half-Heusler LuNiSb; SevenNet-0 (machine-learned potential); compression modulus: 100 GPa
Ca3SbBrCl2 [No. 123]; PET-MAD-S 1.6+D3(BJ) (machine-learned potential); compression modulus: 34 GPa
Ti2Au3 [No. 63]; PET-OMat-S (machine-learned potential); compression modulus: 140 GPa
lithium hexafluorotantalate [No. 132]; r²SCAN; compression modulus: 37 GPa
Y3Ni3Sn [No. 63]; MACE-MPA-0 (machine-learned potential); compression modulus: 82 GPa
Rh3Co4Ag [No. 25]; SevenNet-0 (machine-learned potential); compression modulus: 172 GPa
Al5P2As3 [No. 119]; GFN1-xTB (tight binding); compression modulus: 69 GPa
HfFe4Ag [No. 216]; HSE; compression modulus: 124 GPa
Nb2V2B3 [No. 12]; HSE; compression modulus: 206 GPa
Ta4Re3 [I4/mmm]; PET-OMat-S (machine-learned potential); compression modulus: 263 GPa
LaRhP [No. 194]; PET-OMAD-S (machine-learned potential); compression modulus: 115 GPa
Mn2PdAu3 [Cmmm]; PET-OMat-S (machine-learned potential) (remark: doubtful: it relaxed to a cell whose proportions differ from the given one's by over 8%); compression modulus: 126 GPa